DFT results

Calculations on the (010) Fe1 O7 Sb1 Y2 surface (space group Imma) with r2SCAN+U yield an ionization potential (IP) of 5.53 eV.
With DFT (r2SCAN), we obtain for the (0001) Cs1 Nb1 O6 Te1 surface (space group P312) an ionization potential (IP) of 5.36 eV.
With DFT (r2SCAN), we obtain for the (001) As4 In6 K1 Sb1 Te2 surface (space group P-4m2) an ionization potential (IP) of 2.73 eV.
With DFT (r2SCAN), we obtain for the (001) surface of GeAs (space group C2/m) an ionization potential (IP) of 5.26 eV.
Calculations on the (211) Ba2 Ge1 O6 Pd1 surface (space group Fm-3m) with r2SCAN+rVV10 yield an ionization potential (IP) of 5.71 eV.
With DFT (r2SCAN), we obtain for the (110) O6 Pb2 Zr1 surface (space group P42/mnm) an ionization potential (IP) of 7.38 eV.
Calculations on the (0001) Li1 Na1 Sc2 Te4 surface (space group P-3m1) with r2SCAN+rVV10 yield an ionization potential (IP) of 3.42 eV.
With DFT (r2SCAN), we obtain for the (001) surface of PbO (space group P4/nmm) an ionization potential (IP) of 4.41 eV.